DFT results

compound, space group, case, functional, remark, result
fluorinated m-ZrO2(-111) slab with 18.0 F atoms per nm² of surface, -, surface Zr atom (bonded to 5 F and 3 O; 1.8 Å below the surface's top heavy atom; one of 3 alike), r²SCAN on r²SCAN+rVV10 geometries, "the surface is metastable, as it has a lower form", "Bader charge of Zr (ground state) 2.76 e; Bader charge of Zr (with the core hole, counting its charge) 2.88 e"
HfZrO4, "Pc, #7", "tungsten substitutional on hafnium (W_Hf), polar orthorhombic phase, Hf and Zr in alternate (001) planes, charge +2, atom: Zr with 7 O at 2.12 to 2.26 Å, 3.7 Å from the defect", r²SCAN, -, Bader charge of Zr (ground state) 2.69 e; change in the Bader charge of Zr (from the perfect crystal) 0.02 e